DFT results

At the r2SCAN+rVV10 level, a Y atom (bonded to 6 N and 3 C) of gaseous tris(N,N'-diisopropylformamidinato)yttrium (Y(iPr-fmd)3) (isolated, in vacuum) shows a bond length Y-N of 2.36 Å and a bond length Y-C of 2.73 Å.